Computed values

Si3Ge (112) (P-4m2) [diamond structure (110)]/GeSb2Te4 (0001) (R-3m) interface by r2SCAN+rVV10 => work of separation W_sep 0.59 J/m^2, minimum distance across the interface d_min 2.56 angstrom, interface dipole potential 0.31 eV
Cr (100) (Im-3m)/ZrSe3 (001) (P21/m) interface by r2SCAN+rVV10 (remark: this method failed a lab check: work of separation) => work of separation W_sep 1.89 J/m^2
BeSe (110) (F-43m) grown on CaPtO3 (110) (Cmcm) by r2SCAN+rVV10 with HSE06 band edges => barrier height for holes going from BeSe to CaPtO3 -0.15 eV, barrier height for electrons going from CaPtO3 to BeSe 0.08 eV
BaZr0.5Sn0.5O3/Sr0.5Pb0.5SnO3 interface grown on BaSnO3(001) by a dielectric-dependent hybrid + spin-orbit coupling (remark: this method failed a lab check: barrier for electrons) => barrier height for electrons going from BaZr0.5Sn0.5O3 to Sr0.5Pb0.5SnO3 -2.704 eV